Computed values

Crystal  Theory  Result
pseudomorphic Ti/Pt(110)  r2SCAN+rVV10  in-plane misfit strain with respect to fcc (110) of the same atomic volume (positive in tension) -4.1 %
pseudomorphic Ni/Al(100)  r2SCAN+rVV10  ε_∥ vs. own fcc (100) (+ tensile, − compressive) 15.1 %; equi-biaxial in-plane strain referenced to volume-matched bcc (100) (positive = tensile) 2.5 %
pseudomorphic Pd on a MoS2 monolayer  r2SCAN+rVV10  ε_∥ vs. own fcc (111) (+ tensile, − compressive) 15.3 %
pseudomorphic Ni/Ag(110)  r2SCAN+rVV10  ε_∥ vs. own fcc (110) (+ tensile, − compressive) 17.6 %
pseudomorphic Nb on bare MgO(100)  r2SCAN+rVV10  pseudomorphic strain of the layer relative to its own body-centred cubic (100) plane (positive when stretched) -9.9 %; in-plane misfit strain with respect to fcc (100) of the same atomic volume (positive in tension) 1.1 %
pseudomorphic Al on clean TaC(100)  r2SCAN+rVV10  ε_∥ vs. own fcc (100) (+ tensile, − compressive) 11.6 %; equi-biaxial in-plane strain referenced to volume-matched bcc (100) (positive = tensile) -0.5 %
pseudomorphic Ni/Au(100)  r2SCAN+rVV10  ε_∥ vs. own fcc (100) (+ tensile, − compressive) 18.3 %; equi-biaxial in-plane strain referenced to volume-matched bcc (100) (positive = tensile) 5.4 %
pseudomorphic Hf on bare MgO(100)  r2SCAN+rVV10  in-plane misfit strain with respect to fcc (100) of the same atomic volume (positive in tension) -5.8 %